Simulation summary

| crystal | symmetry | case | theory | remark | result |
|---|---|---|---|---|---|
| O vacancy with added H and F near the interface of monoclinic HfO2(001) on amorphous SiO2 | - | 0.2 Å from interface 1, on the monoclinic HfO$_2$ side | r2SCAN meta-GGA | one site in one model; shallow levels aren't counted; includes a wider rearrangement of the stack | most stable charge state for E$_F$ at the valence band maximum of monoclinic HfO$_2$ 2 e; most stable charge state with the Fermi level at the conduction-band minimum of monoclinic HfO$_2$ -2 e |
| wurtzite gallium nitride | P6$_3$mc, no. 186 | zinc interstitial defect, defect charge q = 0, n$_{def}$ = 1 × 10^20 cm^-3, T = 300 K, RTA solution | HSE06 (partly with r2SCAN force constants) + T-matrix and Boltzmann transport | the same calculation in r2SCAN missed its lab check | phonon frequency f_50 at 50% of the accumulated κ$_{ph}$ 1.8 THz; cutoff phonon mean free path for 50% accumulation of κ$_{lat}$ 1200 nm |
| vapor-phase addition of H$_2$O to the tungsten complex W((CH$_3$)$_3$CN)2(N(CH$_3$)$_2$)2 to form W((CH$_3$)$_3$CNH)((CH$_3$)$_3$CN)(N(CH$_3$)$_2$)2(OH) | - | - | ωB97X-D3(BJ) | - | entropy of reaction at 298 K and 1 bar -172.8 J/(mol K); change in zero-point energy on reaction 16.5 kJ/mol |
| c-boron arsenide | - | arsenic vacancy neighboring beryllium substituting for boron, ground-state configuration in each charge state | HSE06 hybrid DFT | not checked against measurements | change in defect formation energy at -1.5% volumetric strain under hydrostatic deformation, charge state 0 -45 meV; change in defect formation energy at +1.5% volumetric strain under hydrostatic deformation, charge state 0 21 meV; change in defect formation energy at -2% biaxial strain in the (001) plane, most favorable orientation, charge state 0 -162 meV; change in defect formation energy at +2% biaxial strain in the (001) plane, most favorable orientation, charge state 0 -17 meV; change in defect formation energy at -1% strain under uniaxial stress along [110] for charge state 0, most favorable orientation -53 meV; change in defect formation energy at +1% strain under uniaxial stress along [110] for charge state 0, most favorable orientation -20 meV |